| Crystal | System | Method | Remark | Result |
|---|---|---|---|---|
| gaseous Ru(cod)(CO)3 | cod: 1,5-cyclooctadiene | ωB97M-V//PBE0-D3(BJ) | - | ground-state spin multiplicity, M = 2S + 1 1 |
| gaseous AlFCl⁻ | anion of: chlorofluoroaluminium | ωB97M-V//ωB97X-D3(BJ) | - | spin multiplicity of the lowest electronic state 1 |
| gaseous PdMe⁺ | cation of: methylpalladium | ωB97M-V//ωB97X-D3(BJ) | - | spin multiplicity of the lowest electronic state 1 |
| gaseous Ni(MeCp)F | name: fluoro(methylcyclopentadienyl)nickel | ωB97M-V//ωB97X-D3(BJ) | - | spin multiplicity of the lowest electronic state 3 |
| gaseous Ta(NMe2)2⁺ | cation of: bis(dimethylamido)tantalum | ωB97M-V//ωB97X-D3(BJ) | a ground state's spin is unsure; spin-contaminated | spin multiplicity of the lowest electronic state 1 |
| gaseous Mo(NtBu)Br2 | name: dibromo(tert-butylimido)molybdenum | ωB97M-V//ωB97X-D3(BJ) | - | spin multiplicity of the lowest electronic state 3 |
| gaseous NiBr⁺ | cation of: nickel monobromide | ωB97M-V//ωB97X-D3(BJ) | a ground state's spin is unsure | spin multiplicity of the lowest electronic state 3 |
| gaseous CoI2 | - | ωB97M-V//PBE0-D3(BJ) | spin-orbit coupling is treated only roughly | ground-state spin multiplicity, M = 2S + 1 4 |
| gaseous FeF2(CO)2⁻ | anion of: dicarbonyldifluoroiron | ωB97M-V//ωB97X-D3(BJ) | a ground state's spin is unsure; spin-contaminated | spin multiplicity of the lowest electronic state 4 |
| gaseous MnOCl2⁺ | rearranged, cation of: dichlorooxomanganese | ωB97M-V//ωB97X-D3(BJ) | - | spin multiplicity of the lowest electronic state 5 |
| gaseous [Cu(iPr-fmd)]2 | iPr-fmd: N,N'-diisopropylformamidinato | ωB97M-V//PBE0-D3(BJ) | - | ground-state spin multiplicity, M = 2S + 1 1 |
| gaseous PdI⁺ | cation of: palladium monoiodide | ωB97M-V//ωB97X-D3(BJ) | a ground state's spin is unsure | spin multiplicity of the lowest electronic state 3 |
| gaseous WO2⁻ | anion of: tungsten dioxide | ωB97M-V//ωB97X-D3(BJ) | - | spin multiplicity of the lowest electronic state 2 |
| gaseous MoO2Et⁻ | rearranged, anion of: ethyldioxomolybdenum | ωB97M-V//ωB97X-D3(BJ) | - | spin multiplicity of the lowest electronic state 1 |
| gaseous MoCp(allyl)(CO)⁻ | anion of: (allyl)(carbonyl)(cyclopentadienyl)molybdenum | ωB97M-V//ωB97X-D3(BJ) | - | spin multiplicity of the lowest electronic state 2 |
| gaseous OsBr3⁻ | anion of: osmium tribromide | ωB97M-V//ωB97X-D3(BJ) | - | spin multiplicity of the lowest electronic state 5 |
| gaseous CuCl | - | ωB97M-V//PBE0-D3(BJ) | - | ground-state spin multiplicity, M = 2S + 1 1 |
| gaseous SiI(NMe2) | name: (dimethylamido)iodosilicon | ωB97M-V//ωB97X-D3(BJ) | - | spin multiplicity of the lowest electronic state 1 |
| gaseous RhF6⁻ | anion of: rhodium hexafluoride | ωB97M-V//ωB97X-D3(BJ) | - | spin multiplicity of the lowest electronic state 3 |
| gaseous Rh(PF3)2⁻ | anion of: bis(trifluorophosphine)rhodium | ωB97M-V//ωB97X-D3(BJ) | - | spin multiplicity of the lowest electronic state 1 |
| gaseous CoF3⁺ | cation of: cobalt trifluoride | ωB97M-V//ωB97X-D3(BJ) | a ground state's spin is unsure | spin multiplicity of the lowest electronic state 6 |
| gaseous IrF5I | - | ωB97M-V//ωB97X-D3(BJ) | - | spin multiplicity M of the ground electronic state 4 |
| gaseous [Cu(iPr-amd)]2 | iPr-amd: N,N'-diisopropylacetamidinato | ωB97M-V//PBE0-D3(BJ) | - | ground-state spin multiplicity, M = 2S + 1 1 |
| gaseous Cu(acac)2⁺ | cation of: bis(acetylacetonato)copper | ωB97M-V//ωB97X-D3(BJ) | a ground state's spin is unsure | spin multiplicity of the lowest electronic state 3 |
| gaseous Mo(NtBu)2Cl⁺ | cation of: bis(tert-butylimido)chloromolybdenum | ωB97M-V//ωB97X-D3(BJ) | - | spin multiplicity of the lowest electronic state 1 |
| gaseous Cr(CO)4⁻ | anion of: tetracarbonylchromium | ωB97M-V//ωB97X-D3(BJ) | - | spin multiplicity of the lowest electronic state 2 |
| gaseous MoH2Cl⁺ | rearranged, cation of: chlorodihydridomolybdenum | ωB97M-V//ωB97X-D3(BJ) | - | spin multiplicity of the lowest electronic state 5 |
| gaseous WF4Cl⁺ | cation of: chlorotetrafluorotungsten | ωB97M-V//ωB97X-D3(BJ) | - | spin multiplicity of the lowest electronic state 1 |
| gaseous AsO(OH) | name: hydroxooxoarsenic | ωB97M-V//ωB97X-D3(BJ) | - | spin multiplicity of the lowest electronic state 1 |
| gaseous W(SiH3)Br4 | - | ωB97M-V//ωB97X-D3(BJ) | - | spin multiplicity M of the ground electronic state 2 |
| gaseous CoCl2(NH2)⁺ | cation of: amidodichlorocobalt | ωB97M-V//ωB97X-D3(BJ) | - | spin multiplicity of the lowest electronic state 6 |
| gaseous MoOCl(NEtMe) | name: chloro(ethylmethylamido)oxomolybdenum | ωB97M-V//ωB97X-D3(BJ) | a ground state's spin is unsure | spin multiplicity of the lowest electronic state 3 |